First-principles data

mBEEF gives CeNiAl2 [#63] a calculated band gap of 0.00 eV.
r²SCAN0 gives Cu2InBSe4 [#42] an onset of strong absorption (10 per μm) of 2.077 eV, a reflectance at 589 nm of 27.15 %, a refractive index at 589 nm of 3.086, an extinction coefficient at 589 nm of 0.500, a refractive index at 193 nm of 2.570 and an extinction coefficient at 193 nm of 2.078.
GGA-PBEsol gives CaYSeS [#160] a density of states within about 0.2 eV of the Fermi level of 0.343 states/eV per atom and a mean Fermi velocity of 6.337 10⁵ m/s.
HSE06 hybrid DFT predicts that LaY2O4 [#63] ((001) plane strained biaxially by +1.5%) has an energy relative to the unstrained cell of 5.604 meV/atom and a mean in-plane stress, positive in tension of 4.082 GPa.
HSE06 hybrid DFT gives Rh2CuGe [#225] an energy of formation of -0.56 eV per atom.
PET-OMAD-S (machine-learned potential) gives CdScPS [R3m] (remark: without LO-TO splitting) a top optical phonon of 341 cm⁻¹.
mBJ predicts that Ag2CdSnSe2Te2 [#5] has a mean electron mass of 0.11 electron masses.
GGA-PBEsol predicts that TiNbMn4 [#216] has a density of states within about 0.2 eV of the Fermi level of 1.416 states/eV per atom, a spin polarisation near the Fermi level of -0.34 % and a largest spin moment on one atom of 0.547 μB.